We ran rev-vdW-DF2//r2SCAN+rVV10 on the etch step (*O)2SiF2 + ClF3(g) → (*O)SiF3 + *OClF2 (ClF3 breaking the Si-O back bond; once the site has reacted with 1 HF) on amorphous SiO2 with 4.1 F per nm² (at the Si that starts bonded to F at 1.56, F at 1.57, O at 1.60 and O at 1.60 Å, whose 1.60 Å bond breaks, 1.45 nm² cell) (remark: not checked against measurements; one patch of a glass that a learned potential made; one site of one small amorphous model; the surface is metastable, as it has a lower form) and found that its adsorption energy before reaction (negative if bound) is -0.37 eV, its reaction energy (from the separated reactants to the product) is -0.33 eV and its reaction energy (from the separated reactants to the product, at the best site found) is -0.94 eV.
We ran r2SCAN on Ag at the (20-21)[1-210] symmetric tilt grain boundary in hcp Ru (substituting on the most open Ru site, one solute atom per 0.72 nm²) (remark: this method missed its lab check) and found that its segregation energy from a substitutional site in bulk Ru (negative if bound) is -1.02 eV.
When the ligand transfer F* + SiCl3(CH3) → Cl* + SiFCl2(CH3), which hands Cl to a top In atom (originally bonded to 3 O and 3 F) on surface-fluorinated bixbyite In2O3(111) (F coverage: 3.4 atoms/nm²) (surface area of 1.78 nm² per cell) is calculated with ωB97M-V//r2SCAN+rVV10 (remark: not checked against measurements; the reagent may bind far more strongly at the surface's O), the adsorption energy before reaction (negative if bound) is -0.53 eV.
When one H2 molecule in amorphous As2Se3 (at one cell's lowest site, centred 2.9 Å from the nearest atom of the undisturbed glass, closest contact H to Se 2.87 Å) is calculated with rev-vdW-DF2 on r2SCAN+rVV10 geometries (remark: not checked against measurements; a learned potential made the glass), the solution energy (from the free gas, negative if bound) is -0.04 eV.
We ran ωB97M-V//r2SCAN+rVV10 on the ligand transfer F* + AlCl2(CH3) → Cl* + AlFCl(CH3), which hands Cl to a top Al atom (originally bonded to 2 O and 2 F) on α-Al2O3(0001) slab with a fluorinated surface holding 10.2 F per nm² (surface area of 1.37 nm² per cell) (remark: not checked against measurements; the starting site has a lower form) and found that its energy of the most strongly bound state found (relative to the separated reactants) is -1.96 eV and its reaction energy (from the most strongly bound state found to the separated products) is 1.89 eV.
We ran HSE06 on the iridium interstitial in monoclinic HfO2 (charge +2, spin 1/2, about Ci symmetry, nucleus: Hf with 7 O at 2.02 to 2.29 Å, 4.73 Å from the atom with the most spin, mean of 2 alike) (remark: hardly checked against measurements for such a metal; the isotropic part lacks core polarization) and found that its principal ¹⁷⁷Hf hyperfine value (smallest in size) is 7.14 MHz, its principal ¹⁷⁷Hf hyperfine value (middle in size) is 7.33 MHz and its principal ¹⁷⁷Hf hyperfine value (largest in size) is 11.4 MHz.
When vacancy-assisted osmium migration in Mo3Si in Pm-3n, #223 (occupying the Mo lattice site, associated with a missing Mo atom) is calculated with optB86b-vdW on r2SCAN geometries (remark: the same calculation in r2SCAN missed its lab check; an upper bound), the activation energy of diffusion at a fixed vacancy concentration is 2.39 eV.
When the reaction AsH* → As* + H* (decomposition of an adsorbed fragment; the group's H moves to a surface Si atom that is two bonds from its site) bridging the two atoms of one dimer (Si and Si) on otherwise unpassivated Si(001)-(2×1) (A = 2.36 nm² per surface cell) is calculated with RPBE//r2SCAN+rVV10 (remark: r2SCAN+rVV10 missed its lab check on barriers; a spin crossing wasn't calculated; its electronic state is in doubt; the path was followed in a higher electronic state), the reverse barrier is 0.71 eV.
We ran DD-RSH-CAM + a hydrogenic model with r2SCAN's band mass on the silver interstitial in alpha-Ga2O3 (remark: a lower state may be missing; less sure for a partly filled d or f shell; the host's gap may be too wide; this method missed its lab check) and found that its transition level above valence band (+1/0) is 5.87 eV and its transition level below conduction band (+1/0) is 0.02 eV.
We ran transition-state theory on rev-vdW-DF2//r2SCAN+rVV10 on the reaction C5H5* → C5H4* + H* (ligand's decomposition on a metal; following CpH → C5H5* + H) on pristine W(110) surface (A = 1.13 nm² per surface cell) and found that its log10 of the rate constant of crossing the barrier in s⁻¹ (100 °C) is 3.1, its log10 of the rate constant of crossing the barrier in s⁻¹ (200 °C) is 5.3, its log10 of the rate constant of crossing the barrier in s⁻¹ (300 °C) is 6.8 and its log10 of the rate constant of crossing the barrier in s⁻¹ (400 °C) is 7.8.
When an unsupported 3.11-nm-thick nanosheet with (110) faces, made of CuAl2 in I4/mcm, #140 ([1-1-1] transport at 300 K, 29-atomic-layer slab with two Al-terminated surfaces, each cleaved 1.35 Å above the underlying Al layer, top side carrying an ordered O adlayer of 4.9 × 10¹⁴ atoms/cm²) is calculated with RPBE on rescaled r2SCAN geometries (remark: not checked against measurements), the ballistic conductance per width (Fermi level shifted by -0.2 eV) is 25.4 G₀/nm, the ballistic conductance per width (Fermi level shifted by -0.1 eV) is 26.5 G₀/nm, the ballistic conductance per width (Fermi level shifted by +0.1 eV) is 24.9 G₀/nm and the ballistic conductance per width (Fermi level shifted by +0.2 eV) is 24.2 G₀/nm.
When the etch step NF3(g) → F (on 1 C) + NF2 (near the surface, with no covalent bond to it) (NF3 breaking its N-F bond) on symmetric-dimer (2×1) reconstruction of bare diamond(100) (simulation cell of 1.01 nm²) is calculated with r2SCAN+rVV10 (remark: r2SCAN+rVV10's magnetism here may be an artefact; charges from the smooth valence density), the total Bader charge of the atoms that came from the gas (at the transition state) is -0.20 e.
We ran r2SCAN on an O atom (bonded to 2 In and 2 Zn; 2.98 Å from the defect) at interstitial H (charge -1; as H on metal; nearest metals Zn at 1.6 Å, In at 2.3 Å, In at 2.6 Å, Zn at 3.7 Å and Ga at 3.7 Å) in a-In–Ga–Zn–O with cation ratio In:Ga:Zn = 3:1:1 (remark: such values missed their lab check; a learned potential made the glass; usually not the lowest form at this charge; includes a lasting rearrangement of the glass) and found that its quadrupole coupling C_Q of ¹⁷O is 2.65 MHz and its field-gradient asymmetry η is 0.84.
We ran HSE06 on a defect pair of a silicon-for-arsenic substitution and antisite gallium on the arsenic sublattice in GaAs (charge 0, spin 1/2, about C1 symmetry, nucleus: As with 4 Ga at 2.45 to 2.47 Å, 4.01 Å from the atom with the most spin) (remark: sensitive to the k-mesh) and found that its quadrupole coupling eQVzz/h of ⁷⁵As is -30.0 MHz, its field-gradient asymmetry η is 0.77, its net spin on the atom (in its Voronoi cell) is 0.065 electrons, its net s spin on the atom (in its PAW sphere) is 0.002 electrons, its net p spin on the atom (in its PAW sphere) is 0.036 electrons and its net d spin on the atom (in its PAW sphere) is 0.001 electrons.
We ran HSE06 on r2SCAN geometries on an O atom (neighbours Zn at 1.86 Å (which has 4 O), Ga at 2.01 Å (5 O), Zn at 2.02 Å (4 O), Zn at 2.36 Å (4 O); 2.51 Å from the defect) at interstitial H (charge -1; as H on metal; nearest metals Zn at 1.6 Å, Zn at 1.7 Å, Zn at 2.8 Å, Zn at 2.8 Å and Ga at 3.0 Å) in amorphous In-Ga-Zn oxide (In:Ga:Zn = 2:1:3) (remark: such values missed their lab check; a learned potential made the glass; usually not the lowest form at this charge) and found that its quadrupole coupling C_Q of ¹⁷O is 3.88 MHz and its field-gradient asymmetry η is 0.16.
When the reaction Hf-O + CH3OH → Hf-OCH3 + H-O of one molecule with one Hf-O bond in amorphous HfSiO4 (at one 2.11 Å bond picked as typical, with the attacked Hf bonded to 6 O, and the leaving O to 1 Si and 2 Hf at angles of 92° and 135° to the bond) is calculated with r2SCAN on r2SCAN+rVV10 geometries (remark: barely checked against measurements; a learned potential made the glass; other bonds change too; probably about 0.2 eV too low, to judge by coupled cluster on molecules; the search is unsure in glasses with a metal; the attacked bond doesn't fully break), the transition-state energy (relative to the free gas and the empty glass) is 1.88 eV and the activation barrier (from the molecule's lowest state beside the bond) is 1.12 eV.
When the reaction CO2* → CO* + O* on Al-terminated D023-ZrAl3(110) is calculated with optB88-vdW//rev-vdW-DF2 (remark: not checked against measurements), the reaction energy (each species adsorbed separately) is -1.25 eV.
We ran r2SCAN-D4//ωB97X-D3(BJ) on the pre-reactive complex for the protonolysis reaction AlH(CH3)2 + CH3SH → Al(CH3S)(CH3)2 + H2 in the gas phase (S = 0) (remark: not checked against measurements) and found that its enthalpy at 298 K relative to the separated reactants is -66.4 kJ/mol.
When a Zn atom (bonded to 4 O; 3.94 Å from the defect) at interstitial H (charge -1; as a hydroxyl; nearest metals Zn at 2.3 Å, Ga at 2.4 Å, Ga at 2.5 Å, Zn at 2.6 Å and Ga at 3.3 Å) in amorphous Ga-Zn mixed oxide with a molar Ga-to-Zn ratio of 2:1 is calculated with r2SCAN (remark: such values missed their lab check; a learned potential made the glass; it may ionize in a larger cell; metals trap two of the electrons; the sign means little, as η is near 1), the quadrupole coupling C_Q of ⁶⁷Zn is 8.8 MHz and the field-gradient asymmetry η is 0.95.
We ran optB88-vdW on rev-vdW-DF2 geometries on an ordered monolayer of the phosphonic acid C12H27O3P (R-PO(OH)2 → RPO3H* + H*, R = dodecyl, H* on a surface anion) on clean rutile GeO2 (110) surface (4.2 × 10¹⁴ molecules/cm², 3 per cell) (remark: not checked against measurements; sensitive to the slab's thickness; not every molecule is bonded to the surface; a proton has passed between the heads, so the equation gives their average form) and found that its reaction energy per molecule (from the uncoated surface and the gas, negative if favourable) is -3.79 eV.
When the gas-phase protolysis MoO2(acac)2 + HCOOH → MoO2(HCOO)(acac) + Hacac (Hacac: acetylacetone (enol), acac: acetylacetonate) is calculated with transition-state theory with Eckart tunneling on ωB97M-V//ωB97X-D3(BJ) (remark: this method missed its lab check on rates; overstated, as the saddle lies below the reactants), the log10 of the reaction probability per collision (100 °C, high-pressure limit) is -4.8, the log10 of the reaction probability per collision (200 °C, high-pressure limit) is -5.0, the log10 of the reaction probability per collision (300 °C, high-pressure limit) is -5.1 and the log10 of the reaction probability per collision (400 °C, high-pressure limit) is -5.2.
When a free-standing (11-20) film of 10 cation layers cut from wurtzite (P63mc) ZnO (with 1 × (O replaced by 2 Cl) on each face per 29 Å² cell) is calculated with r2SCAN+rVV10 (remark: the same calculation in HSE06 missed its lab check; the k-mesh can miss a band edge), the ionisation energy (from the bulk band edge, mean of both faces) is 6.54 eV.
When an O vacancy with added F near the interface of amorphous SiO2 on β-Ga2O3(-201) (1.0 Å into the β-Ga2O3 from interface 1) is calculated with r2SCAN (remark: one site in one model; shallow levels aren't counted), the stable charge across the gap of β-Ga2O3 is 1 e.
We ran r2SCAN on Si-substituted wurtzite AlN (cation-site fraction 6.25%) with compensating cation vacancies (cation-site fraction 2.08%) (uniform switching path through layered-hexagonal, (0001) film, ε_biax = 0%, one quasirandom Al44Si3N48 cell) (remark: not checked against measurements) and found that its switching barrier is 412.6 meV per formula unit, its energy of the reversed state relative to the start, with the dopants left in place is -0.3 meV per formula unit and its spontaneous polarization (half the charge switched along c) is 136.4 μC/cm².